Compound; Space group; System; Method; Remark; Result
In3NiAg4; P2/m; (100)-plane biaxial strain: +2%; WC; -; electronic density of states near the Fermi level (within about 0.2 eV) 0.357 states/eV per atom
VNbWRu3; P4mm; on the lattice of TaNbWRu3; TM; -; electronic density of states near the Fermi level (within about 0.2 eV) 0.943 states/eV per atom
TaHfC2; R-3m; -3% biaxial strain in (10-10), no Poisson relaxation; rev-vdW-DF2; -; "electronic density of states near the Fermi level (within about 0.2 eV) 0.254 states/eV per atom; average vF 7.781 10⁵ m/s; strain-induced change in total energy 50.64 meV per atom; average in-plane normal stress (+ tensile, − compressive) -25.24 GPa"
PdCaPO6; P312; (0001)-plane biaxial strain: -2.4%; r²SCAN; doubtful: the average over energy may be far from the value at the Fermi level itself, and can even change the other way; electronic density of states near the Fermi level (within about 0.2 eV) 0.647 states/eV per atom
GaRhIrTi; I-4m2; -; WC; -; "electronic density of states near the Fermi level (within about 0.2 eV) 0.271 states/eV per atom; average vF 6.541 10⁵ m/s"
PtVSe3Te; Cm; (100)-plane biaxial strain: +3%; r2SCAN+D3(BJ); doubtful: the average over energy may be far from the value at the Fermi level itself, and can even change the other way; "electronic density of states near the Fermi level (within about 0.2 eV) 0.371 states/eV per atom; spin polarisation near the Fermi level 56.65 %"
IrZr6Sb2; P-62m; (0001)-plane biaxial strain: +2.4%; vdW-DF-cx; -; electronic density of states near the Fermi level (within about 0.2 eV) 0.716 states/eV per atom
Cu2Ag2Al3; I4mm; in the Co3Ag2Cu2 lattice; PBEsol; -; electronic density of states near the Fermi level (within about 0.2 eV) 0.244 states/eV per atom